TiW5N6 (C2/m) / PBEsol / average nearest-neighbor distance at the 6-coordinate Ti site 2.093 angstrom
TiPt2Se4Te2 (C2/m) / PBEsol / average nearest-neighbor distance at the 6-coordinate Ti site 2.630 angstrom
Ti3ZrSe6Te2 (Pm) / PBE+D3(BJ) / average nearest-neighbor distance at the 6-coordinate Ti site 2.615 angstrom
monoclinic Ti4S6TeSe (Pm) / PBE+D3(BJ) / average nearest-neighbor distance at the 6-coordinate Ti site 2.472 angstrom
monoclinic AlTi2N3 (C2/m) / r2SCAN / average nearest-neighbor distance at the 6-coordinate Ti site 2.109 angstrom
monoclinic Zr5TiN6 (C2/m) / PBE / average nearest-neighbor distance at the 6-coordinate Ti site 2.232 angstrom
monoclinic TiSiO4 (P2_1/c) / r2SCAN / average nearest-neighbor distance at the 6-coordinate Ti site 1.949 angstrom
TiPtSe4 (P2/m) / PBE+D3(BJ) / average nearest-neighbor distance at the 6-coordinate Ti site 2.559 angstrom